- CsCuS [Cmcm], (100) surface, 5.3 Å film: r²SCAN electron affinity χ 0.4 eV
- GaCoMn (100) surface [I4mm, No. 107], film 4.4 angstroms in thickness: PBEsol+DMFT largest screened d-shell local moment in the paramagnetic phase 3.800 μB, max. instantaneous d moment 3.895 μB
- Tl2CaBr4 [C2/m, No. 12]: SevenNet-0 (machine-learned potential) cell volume per atom 37 Å3/atom
- VBiZn2O6 [P-1, No. 2], O-site P (P_O) (site 1 of 6), 1/24 substitution: PBEsol substitution energy E_sub 5.8 eV
- dipotassium disulfide [P-62m, No. 189], S-site Se (SeS) (site 1 of 2), 1/18 substitution: SevenNet-0 (machine-learned potential) substitution energy E_sub 0.0 eV
- In2BSb3 [I-4m2], Bi substituting for Sb (next to 2 B), 1 in 15: HSE06 N(E) within ~0.4 eV of EF 0.067 states/eV per atom
- Al3CuNb2 (10-10) surface [P6_3/mmc, No. 194], film 13.3 angstroms in thickness: PBEsol computed E_gap 0.0 eV
- SnBa3N [P6_3/mmc, No. 194], neutral Sn vacancy (VSn), calculated in a cell of 30 atoms: r2SCAN+rVV10 N(E) within ~0.4 eV of EF 0.677 states/eV per atom
- Ga2Cu2Y (100) surface [P4/nmm, No. 129], film 4.0 angstroms in thickness: mBEEF (remark: doubtful: it includes the strain energy of another functional's geometry) surface energy γ 1.3 J/m²
- Sn3NbS8, Nb-site Sb (SbNb) in a sheet, 1/4 substitution: PBEsol substitution energy E_sub 1.8 eV
- Zr2HfCN2 (110) surface [I4/mmm, No. 139], film 9.1 angstroms in thickness: MS-B86bl workfunction 2.2 eV
- lead(IV) oxide (100) surface [Pnnm, No. 58], film 12.5 angstroms in thickness: SCAN+rVV10 ionization potential (IP) 8.0 eV
- TiHfWS6 [P312, No. 149]: PET-OMat-S (machine-learned potential) E_f -0.9 eV/atom
- Mo3W2Nb3 [P-1, No. 2]: PBEsol (remark: doubtful: it relaxed to a cell whose proportions differ from the given one's by over 8%) bulk modulus B 254 GPa
- Sb2AsS2, neutral As vacancy (VAs) in a sheet, 30-atom supercell, elemental reference states: r²SCAN formation energy E_f 1.6 eV
- PbClBr (001) surface [Pnma, No. 62], film 13.7 angstroms in thickness: HISS computed E_gap 4.2 eV